Simulation summary

At the LDA level, InNi6Sc8Sn (P2/m, #10) (remark: doubtful: it includes the strain energy of another functional's geometry) shows an E_mix (ref. Sc4Ni3In and Sc4Ni3Sn, both R-3m) of -1.231 meV per atom.